Computed values

a bilayer of GaSe-type In2SeTe (Te-In-In-Se from the bottom) on GaSe-type In2SeTe (Se-In-In-Te from the bottom) in AbbA AbbA stacking, sites lettered from the bottom, anions in capitals / r2SCAN+rVV10 (remark: not checked against measurements) / relative energy with respect to AbbA BccB stacking: 87.72 meV per unit cell / interlayer spacing d (between the facing atomic planes): 4.213 Å
bilayer of GaSe-type Ga2SeTe (Se-Ga-Ga-Te from the bottom) on GaSe-type Ga2SeTe (Te-Ga-Ga-Se from the bottom) midway between AbbA BccB and AbbA CaaC stacking, anion positions in capital letters, lowest atomic plane first / HSE06-D3(BJ) on r2SCAN+rVV10 geometries (remark: not checked against measurements; sensitive to the layer spacing, which this method didn't relax) / relative energy with respect to AbbA BccB stacking: 26.57 meV per unit cell
a bilayer of GaSe-type GaInS2 (S-In-Ga-S from the bottom) on GaSe in AbbA CaaC stacking, sites lettered from the bottom, anions in capitals, strained to a common lattice / optB86b-vdW (remark: not checked against measurements; sensitive to the choice of valence shells) / relative energy with respect to AbbA BccB stacking: -1.74 meV per unit cell / interlayer spacing d (between the facing atomic planes): 3.095 Å